Simulation summary

InNbO4 (space group P21212) by SevenNet-0 (machine-learned potential) -> energy relative to the P2/c order 64.46 meV/atom
PtMoO4 (space group Pnc2) by PET-MAD-S 1.6 (machine-learned potential) -> energy relative to the P2/c order 4.460 meV/atom
gallium tantalate (space group P21212) by HSE12 (remark: doubtful: it includes the strain energy of another functional's geometry) -> energy relative to the P2/c order 45.94 meV/atom
InTaO4 (space group P21212) by HSE06 -> energy relative to the P2/c order 71.68 meV/atom